Computed values

[DFT (PBEsol)] clean Si(001)-2×1, band of the antisymmetric deformation of SiH3 bonded to Ge (2 modes per cell) at the reacting site after the step SiH4(g) → SiH3* + H* (at neighbouring atoms of two dimers in one row (bare Ge and bare Ge)), 2.4 nm² cell (remark: not checked against measurements; the product may have lower forms): infrared band strength per cell for out-of-plane polarisation = 0.6 km/mol
[rev-vdW-DF2] amorphous SiO2 with 4.1 Si-CH3 per nm², band of the rock of CH3 bonded to Si (the lower in wavenumber of 2 such; 2 modes per cell), 1.5 nm² per periodic cell (remark: not checked against measurements; one small patch, and a learned potential made the glass): infrared band strength per cell for out-of-plane polarisation = 1.3 km/mol